1. Mo(OH)Cl3* → MoOCl3* + H* on Mo(110): rev-vdW-DF2 (remark: this method missed its lab check) activation energy from the adsorbed reactant 0.86 eV
2. the reaction CH2CHCHC* → CHCHCHC* + H* on Ru(10-11): rev-vdW-DF2 (remark: this method missed its lab check) activation energy from the adsorbed reactant 0.37 eV